Cs4Cu2SbBi in Amm2, neutral Cs-site vacancy (VCs) (16-fold site), 32 atoms/cell
functional: r2SCAN meta-GGA
net spin moment of the cell: 1 μB
largest spin moment on one atom: 0.049 μB